crystal; symmetry; theory; result
SbTa5; Cmmm, No. 65; r²SCAN; "real part of the relative permittivity at 633 nm -1.4; ε″(633 nm) 26"
skippenite (Bi2Se2Te); -; HSE06+SOC; effective mass of electrons 0.09 m0
AlZn3Zr4; P4/mmm, No. 123; r²SCAN; "shear elastic modulus 39.6 GPa; Young's modulus E 106 GPa; Poisson's ratio ν 0.34; volumetric mass density 6.58 g/cm^3; B 109 GPa; A^U 4.5"
Ni2SbSc5; I4/mcm, No. 140; r²SCAN; "magnetization 0.027 T; spin polarization at the Fermi level 19 %"